DFT results

compound	case	functional	remark	result
gaseous (CH3)2COH	-	ωB97M-V//ωB97X-D3(BJ)	not checked against measurements; the ion is at best metastable	adiabatic electron affinity EA_ad -0.10 eV
gaseous VCl3(NCO)	name: trichloro(isocyanato)vanadium	ωB97M-V//ωB97X-D3(BJ)	not checked against measurements; far from the other functionals	adiabatic electron affinity EA_ad 4.30 eV; VDE (anion) 4.80 eV
gaseous YClBr	name: bromochloroyttrium	ωB97M-V//ωB97X-D3(BJ)	not checked against measurements	adiabatic electron affinity EA_ad 1.64 eV
gaseous Fe(CO)2	name: dicarbonyliron	r2SCAN-D4//ωB97X-D3(BJ)	not checked against measurements; the double hybrid and the other functionals disagree; a ground state's spin is unsure	adiabatic electron affinity EA_ad 1.23 eV
gaseous SiCl2(O2CH)	name: dichloro(formato)silicon	ωB97M-V//ωB97X-D3(BJ)	not checked against measurements	adiabatic electron affinity EA_ad 3.16 eV
gaseous BCl3(NH3)	name: amminetrichloroboron	PBE0-D3(BJ)//ωB97X-D3(BJ)	not checked against measurements; the ion is at best metastable; a dipole-bound anion wouldn't show in this basis	adiabatic EA with the anion optimized to a complex of weakly interacting fragments -0.18 eV
gaseous SiHF2I	name: difluoroiodosilane	B2GP-PLYP-D3(BJ)//ωB97X-D3(BJ)	not checked against measurements	adiabatic electron affinity EA_ad 0.43 eV; VDE (anion) 2.42 eV
gaseous C9H13 (SMILES C[CH]C1=CC=C(C)CC1)	-	ωB97M-V//ωB97X-D3(BJ)	not checked against measurements	adiabatic electron affinity EA_ad 0.63 eV
gaseous TiHF	name: fluorohydridotitanium	CCSD(T)//ωB97X-D3(BJ)	not checked against measurements; a ground state's spin is unsure	adiabatic electron affinity EA_ad 0.75 eV; VDE (anion) 0.79 eV
gaseous C2H5Br	name: bromoethane	CCSD(T)//ωB97X-D3(BJ)	not checked against measurements	adiabatic EA with the anion optimized to a complex of weakly interacting fragments 0.50 eV; anion vertical detachment energy (anion consists of loosely bound fragments) 3.45 eV
gaseous Ru(C6H6)(cod)	name: (benzene)(1,5-cyclooctadiene)ruthenium	B2GP-PLYP-D3(BJ)//ωB97X-D3(BJ)	not checked against measurements; the ion is at best metastable	adiabatic electron affinity EA_ad -0.49 eV; VDE (anion) 0.17 eV
gaseous (CH3)2CHNC(CH3)NH	-	ωB97M-V//ωB97X-D3(BJ)	not checked against measurements	adiabatic electron affinity EA_ad 1.97 eV